Calculated properties

[r²SCAN] intermetallic Mg2CuGa8 in No. 123: quadrupole coupling size (Cu) = 2.94 MHz, highest NQR line (Cu) = 1.47 MHz